Q: What does DFT-r2SCAN give for Mn1 Pd8 [I4/mmm] (antiferromagnetic order between adjacent (001) planes)?
A: The net moment is 0.00 μB/atom.

Q: What does r²SCAN+rVV10 give for SrRuO3 [I4/mcm] (at 3 GPa)?
A: The net moment is 0.40 μB/atom.
In the lab, SrRuO3 (orthorhombic perovskite, Pnma) at ambient pressure shows a saturation moment per atom of 0.28 μB.